DFT results

Within HSE12s, Rh2ZnIn (P4/mmm) is found to have a calculated band gap of 0.00 eV.
Within HSE06, Sn3PbSi2 (Imm2) (+3.6% biaxial strain in the (100) plane) is found to have a calculated band gap of 0.00 eV.